Simulation summary

Be at the Mo position in 2H-molybdenum(IV) telluride was studied in DD-RSH-CAM (remark: a charge may not be stable), where its transition level above valence band (-1/-2) equals 0.86 eV and its transition level below conduction band (-1/-2) equals 0.28 eV.

An O atom (bonded to 3 Hf at 1.97 to 2.20 Å; 2.1 Å from the defect's centre; 3.3 Å into the amorphous HfO2 from the interface) at an O vacancy (charge 0; 4.2 Å into the amorphous HfO2 from the interface) in a stack of HfO2 (amorphous) on MoS2 (monolayer) was studied in HSE06 ΔSCF on HSE06+D3(BJ) geometries (remark: atoms' shifts narrowly missed their lab check; one small model of the interface), where its core-level O 1s binding-energy shift (relative to the same atom without the defect) equals 0.38 eV.

Ag at the Mg position in rock-salt magnesium monoxide (charge +1, spin 1, about Oh symmetry, nucleus: Ag with 6 O at 2.15 Å, part of the defect and with the most spin) was studied in DD-PBE0 on HSE06 geometries, where its net spin on the atom (in its Voronoi cell) equals 0.811 electrons.

In at the Ga position next to Mn at the Ga position in hexagonal gallium mononitride (charge +1, spin 3/2, about C1 symmetry, nucleus: Ga with 4 N at 1.93 to 2.00 Å, 3.15 Å from the atom with the most spin) was studied in HSE06, where its quadrupole coupling eQVzz/h of ⁶⁹Ga equals 16.4 MHz, its field-gradient asymmetry η equals 0.18, its net spin on the atom (in its Voronoi cell) equals 0.006 electrons, its net s spin on the atom (in its PAW sphere) equals 0.003 electrons, its net p spin on the atom (in its PAW sphere) equals 0.004 electrons and its net d spin on the atom (in its PAW sphere) equals -0.001 electrons.

Within HSE06 ΔSCF, an Al atom (bonded to 5 O at 1.82 to 2.05 Å; 2.2 Å from the defect's centre; 2.1 Å into the amorphous Al2O3 from the interface at the Ga face (0001) of GaN) at an O vacancy (charge 0; 1.1 Å into the amorphous Al2O3 from the interface at the Ga face (0001) of GaN) in a stack of Al2O3/GaN(0001) stack (remark: atoms' shifts narrowly missed their lab check; one small model of the interface; the glass has partly ordered; the frozen core made Al's shifts 12% off in test molecules) is found to have a core-level Al 2p binding-energy shift (relative to the same atom without the defect) of -0.05 eV.

Within harmonic transition-state theory on r2SCAN+rVV10//rev-vdW-DF2, the Langmuir–Hinshelwood step cyclo[CCHCH2CHCHCHCHCH](a) + O(a) → cyclo[CCCH2CHCHCHCHCH](a) + OH(a) over Rh(100) (remark: the same calculation in rev-vdW-DF2 missed its lab check on barriers) is found to have a log10 of the forward rate constant in s⁻¹ (200 °C, per site at unit coverages) of 0.3, a log10 of the forward rate constant in s⁻¹ (300 °C, per site at unit coverages) of 2.4, a log10 of the forward rate constant in s⁻¹ (400 °C, per site at unit coverages) of 3.9 and a log10 of the backward rate constant in s⁻¹ (300 °C, per site at unit coverages) of 1.1.

The etch step (*Ge)2(*GeH)Ge(OCH3) + HCl(g) → (*Ge)2GeCl(OCH3) + *GeH2 (HCl breaking the Ge-Ge dimer bond) on (100) germanium with a 2×1 dimer reconstruction and every dimer atom singly H-terminated (1.28 nm² cell) was studied in transition-state theory on r2SCAN+rVV10 (remark: this method missed its lab check on barriers), where its log10 of the rate of crossing the barrier in s⁻¹ (from the gas at 1 Torr, per free site, 25 °C) equals -13.0, its log10 of the rate of crossing the barrier in s⁻¹ (from the gas at 1 Torr, per free site, 250 °C) equals -6.1 and its log10 of the rate of crossing the barrier in s⁻¹ (from the gas at 1 Torr, per free site, 600 °C) equals -2.2.

Within r2SCAN ΔSCF on r2SCAN+rVV10 geometries, a surface O atom (bonded to 2 Hf, and to Zr of the adsorbate; 0.6 Å below the adsorbate-free surface's top heavy atom) beside the adsorbed product of the step O-H* + O-Zr(OH)3* → (O)2Zr(OH)2* + H2O (earlier: ZrCl4 binds at O-H and loses Cl as HCl, then H2O replaces the grafted group's Cl with OH, releasing HCl (three times)) on hydroxylated monoclinic HfO2(-111) surface (2.3 terminal OH/nm², 2.3 bridging OH/nm²) (coverage 0.76 per nm²) (remark: its lab check passed, but had no case like this; the product may have lower forms) is found to have a core-level O 1s binding energy (from the vacuum level of the adsorbate-free surface, calibrated to one measured line) of 535.47 eV, a core-level O 1s binding-energy shift (relative to the substrate's own line) of 0.27 eV, an initial-state part of the O 1s shift (relative to the substrate's own line) of 0.06 eV and a final-state (screening) part of the O 1s shift (relative to the substrate's own line) of 0.21 eV.

t-phase (P42/nmc) Hf0.5Zr0.5O2 with Ga and Sc dopants on 3.12% and 3.12% of the cation sites and compensating vacancies on 1.56% of the O sublattice (stress-free, one quasi-random Hf15Zr15GaScO63 cell) was studied in r2SCAN+rVV10 (remark: the tetragonal cell is distorted, and is tetragonal only on average), where its mean Born effective charge of Ga equals 3.27 e, its mean Born effective charge of Hf equals 5.23 e, its mean Born effective charge of Zr equals 5.37 e, its mean Born effective charge of Sc equals 3.93 e and its mean Born effective charge of O equals -2.64 e.

the reactant complex of the gas-phase oxidative addition NbHCp2 + SiH2Cl2 → NbH(SiH2Cl)Cp2Cl (triplet) was studied in PBE0-D3(BJ)//ωB97X-D3(BJ) (remark: not checked against measurements), where its enthalpy at 298 K relative to the separated reactants equals -22.6 kJ/mol.

Within optB88-vdW//rev-vdW-DF2, the reaction CH3CH(CH3)OH* → CH3C(CH3)OH* + H* on Ru(0001) precovered with 2.9 PF3 per nm² (1.02 nm² cell) (remark: the same calculation in rev-vdW-DF2 missed its lab check on clean surfaces' barriers) is found to have an activation barrier from the adsorbed reactant of 0.93 eV and an energy of the transition state less that on the clean surface, both relative to the gas of -0.25 eV.

A surface Pt atom (bonded to 9 Pt, and to Ti of the adsorbate; 0.2 Å above the adsorbate-free surface's top heavy atom) beside the adsorbed product of the step Ti(NMe2)4 → Ti(NMe2)3* + NMe2* on bare Pt(111) (coverage 0.94 per nm²) was studied in r2SCAN ΔSCF on r2SCAN+rVV10 geometries (remark: its lab check passed, but had no case like this; the program warned about the relaxation's electronic state; the product may have lower forms), where its core-level Pt 4f7/2 binding energy (from the Fermi level, calibrated to one measured line) equals 71.38 eV, its core-level Pt 4f7/2 binding-energy shift (relative to the substrate's own line) equals 0.32 eV, its initial-state part of the Pt 4f7/2 shift (relative to the substrate's own line) equals -0.08 eV and its final-state (screening) part of the Pt 4f7/2 shift (relative to the substrate's own line) equals 0.40 eV.

Ag at the coincidence interface of Ru(0001) with Ta-terminated WC-type TaN(0001) (substituting for Ru 3.3 Å from the interface plane, one solute atom per 1.01 nm², matched at 16:13 surface cells, rotated by 13.9°, TaN strained by 2.2% and 2.2%) was studied in r2SCAN (remark: not checked against measurements; an idealized interface, with no sites tried inside the TaN), where its segregation energy from a substitutional site in bulk Ru (negative if bound) equals -0.23 eV.

Within HISS, a Si dangling bond (backed by two Si and one Ge, a model of the Pb1 centre) near the interface of SiO2 on biaxially strained Si0.5Ge0.5(001) (in-plane lattice constant of Si) (1.0 Å into the Si0.5Ge0.5 from interface 1, total charge -1, reaction: Si-H → bare Si + H in a nearby bond) (remark: one path at one site in one model; the bonds that change differ from those named; the same calculation in HSE06 missed its lab check) is found to have a reverse barrier of 0.38 eV.

Within r2SCAN+rVV10, the band of the O-H stretch of OH bonded to Si (one mode per cell) on amorphous Si2N2O with 1.7 NH2, 3.4 OH and 3.4 NH per nm² (1.2 nm² cell) (remark: such values missed their lab check in r2SCAN+rVV10; one small patch, and a learned potential made the glass) is found to have a harmonic wavenumber of 3806 cm-1, an anharmonic wavenumber (Morse estimate) of 3620 cm-1 and a harmonic wavenumber with D in place of H of 2771 cm-1.

Within ωB97X-D3(BJ), Ti(CH3CH(CH3)O)4 + BH3 → TiH(CH3CH(CH3)O)3 + BH2OCH(CH3)2 (gas phase) is found to have a Ti-O distance (reacting bond in the first reactant) of 1.80 Å, a Ti-O Mayer bond order (reacting bond in the first reactant) of 0.97, a Hirshfeld charge on the Ti in the first reactant of 0.60 e, a B-H distance (reacting bond in the second reactant) of 1.20 Å, a B-H Mayer bond order (reacting bond in the second reactant) of 0.98 and a Hirshfeld charge on the B in the second reactant of 0.18 e.

Within PBEsol on r2SCAN geometries, Sc migration by the vacancy mechanism in Au (Fm-3m) (on Au's site, paired with a vacancy of Au) (remark: the same calculation in r2SCAN missed its lab check on differences between solutes) is found to have an activation energy of diffusion with equilibrium vacancies of 1.61 eV and an activation energy of diffusion at a fixed vacancy concentration of 0.95 eV.

Within r2SCAN with semicore states, an O atom (bonded to 4 In at 2.21 to 2.38 Å) in amorphous In2O3 (a-In2O3) (defect-free, quenched sample 6) (remark: such values missed their lab check; a learned potential made the glass) is found to have a quadrupole coupling C_Q of ¹⁷O of 2.90 MHz.

A Zn atom (neighbours O at 1.92, 1.97, 2.00 and 2.21 Å; nearest metal Zn at 2.91 Å; 2.33 Å from the defect) at interstitial H (charge +1; as a hydroxyl; nearest metals Zn at 2.3 Å, Zn at 2.4 Å, Ga at 2.8 Å, Zn at 3.1 Å and Ga at 3.2 Å) in amorphous phase of In-Ga-Zn-O with 1:1:2 cation stoichiometry was studied in LAK on r2SCAN geometries (remark: such values missed their lab check; a learned potential made the glass), where its quadrupole coupling C_Q of ⁶⁷Zn equals 28.5 MHz and its field-gradient asymmetry η equals 0.49.

An H atom (of a hydroxyl; nearest O at 1.018 and 1.54 Å; its O has Ga at 1.89 Å (which has 4 O), Zn at 2.03 Å (4 O), Zn at 2.13 Å (5 O)) at interstitial H (charge +1; as a hydroxyl; nearest metals Ga at 2.2 Å, Zn at 2.4 Å, Zn at 2.4 Å, Zn at 2.5 Å and In at 2.7 Å) in amorphous InGaZnO4 (cooled at 3 K/ps) was studied in r2SCAN (remark: such values missed their lab check, which had only other elements; a learned potential made the glass), where its quadrupole coupling C_Q of ²H equals 0.150 MHz and its field-gradient asymmetry η equals 0.12.

perovskite CaTiO3 with 2 Ba for Ca and 2 Zr for Ti in 8 formula units (one quasi-random cell, stress-free, space group Cc) was studied in HSE06 on r2SCAN+rVV10 geometries (remark: not checked against measurements), where its calculated band gap equals 4.22 eV.

Ga at the Si position next to a C-site vacancy in 4H-carborundum (4H polytype, charge 0, spin 1/2, on the hexagonal site of Si and the quasi-cubic site of C, about Cs symmetry, nucleus: C with 4 Si at 1.87 to 1.89 Å, 4.88 Å from the atom with the most spin, mean of 2 alike) was studied in r2SCAN on HSE06 geometries, where its net spin on the atom (in its Voronoi cell) equals 0.032 electrons.

Sc at the Al position next to a N self-interstitial in w-aluminium nitride (charge 0, spin 1/2, about Cs symmetry, nucleus: N with 4 Al at 1.87 to 1.90 Å, 2.74 Å from the atom with the most spin, mean of 2 alike) was studied in HSE06, where its isotropic ¹⁴N hyperfine coupling a equals 8.84 MHz, its axial ¹⁴N hyperfine coupling b (A∥ = a + 2b) equals 1.97 MHz, its net spin on the atom (in its Voronoi cell) equals 0.036 electrons, its net s spin on the atom (in its PAW sphere) equals 0.003 electrons and its net p spin on the atom (in its PAW sphere) equals 0.025 electrons.

An In atom (bonded to 6 O at 2.08 to 2.37 Å) in amorphous phase of In-Ga-Zn-O with 5:1:3 cation stoichiometry (defect-free, quenched sample 6) was studied in r2SCAN with semicore states (remark: such values missed their lab check, which had only other elements; a learned potential made the glass), where its quadrupole coupling C_Q of ¹¹⁵In equals 240 MHz.

Within HSE06 on r2SCAN geometries, an O atom (bonded to 3 In and 1 Ga; 3.58 Å from the defect) at an O vacancy (charge +2; the missing O was bonded to 3 In and 1 Ga; nearest metals In at 2.3 Å, Ga at 2.4 Å, In at 2.5 Å, In at 3.2 Å and Ga at 3.5 Å) in non-crystalline In-Ga oxide of metal composition In:Ga = 2:1 (remark: such values missed their lab check; a learned potential made the glass) is found to have a quadrupole coupling C_Q of ¹⁷O of 2.79 MHz.

CH3 on a tetragonal MoSi2(110) surface terminated by both Mo and Si atoms was studied in rev-vdW-DF2 (remark: this method missed its lab check on binding energies), where its harmonic free energy of adsorption at 10 Pa (200 °C) equals -0.78 eV, its harmonic free energy of adsorption at 10 Pa (300 °C) equals -0.53 eV and its harmonic free energy of adsorption at 10 Pa (400 °C) equals -0.28 eV.

B interstitial in a-W50Si20N30 (relaxed from the largest voids, mean over sites) was studied in PBEsol on r2SCAN geometries (remark: not checked against measurements; a learned potential made the glass; the glass settled further at some sites), where its solution energy (against bulk B) equals -0.07 eV.

Within r2SCAN, Ti at an interstitial site in c-boron nitride (neutral) is found to have a distance from Ti to N (the 4th to 6th nearest N) of 2.07 Å and a stretching force constant between Ti and N (the 4th to 6th nearest N) of 12.0 eV/Å².

Zn on Cu's site next to a vacancy of Cu in Cu2O (Pn-3m) (charge 0, atom: Cu with 2 O at 1.85 to 1.86 Å, 2.7 Å from the defect) was studied in r2SCAN ΔSCF (remark: such values missed their lab check, which had only other elements), where its core-level Cu 2p binding-energy shift (relative to the perfect crystal) equals 0.15 eV, its initial-state part of the Cu 2p shift (relative to the perfect crystal) equals 0.15 eV and its final-state (screening) part of the Cu 2p shift (relative to the perfect crystal) equals 0.00 eV.

Within LAK ΔSCF on r2SCAN geometries, an O atom (neighbours Ga at 1.84 Å (which has 4 O), Ga at 1.86 Å (4 O), Zn at 2.01 Å (5 O)) in amorphous phase of In-Ga-Zn-O with 2:3:1 cation stoichiometry (defect-free, quenched sample 3) (remark: not checked against measurements; a learned potential made the glass) is found to have a core-level O 1s binding-energy shift (relative to its element's mean in the defect-free film) of 0.00 eV.

an unsaturated bond on a Si atom bonded to three other Si atoms, close to the interface of Al2O3 on Si(001) (0.9 Å into the Si from interface 1, the upper (001) face of Si against Al2O3, total charge -1, reaction: Si-H + H in a bond of the channel → bare Si + H2) was studied in HISS + transition-state theory with a kT/h prefactor (remark: one path at one site in one model; the atom ends bonded to another, not bare; the bonds that change differ from those named; the products have a lower arrangement; the same calculation in HSE06 missed its lab check), where its log10 of the zero-point-corrected reverse rate per second (at 125 °C) equals -2.2 and its log10 of the zero-point-corrected reverse rate per second (at 400 °C) equals 4.2.

Within PBEsol ΔSCF on r2SCAN geometries, an added Al atom (bonded to 3 O at 1.84 to 1.90 Å and 1 Mo at 2.75 Å; 1.0 Å outside the electrode's outer plane) at Al on Mo's site (1.0 Å outside the electrode's outer plane) in a stack of Mo(110)/amorphous Al2O3/Mo(110) with an excess of 6.2 O atoms nm⁻² (remark: atoms' shifts narrowly missed their lab check; one small model of the interface; the stack has a lower, rebuilt form; the shift's zero is unsure by a few tenths of an eV; the frozen core made Al's shifts 12% off in test molecules) is found to have a core-level Al 2p binding-energy shift (relative to the mean line 3 to 5.5 Å from the metal in the amorphous Al2O3 without the defect) of -1.36 eV, an initial-state part of the Al 2p shift (relative to the mean line 3 to 5.5 Å from the metal in the amorphous Al2O3 without the defect) of -0.10 eV and a final-state (screening) part of the Al 2p shift (relative to the mean line 3 to 5.5 Å from the metal in the amorphous Al2O3 without the defect) of -1.26 eV.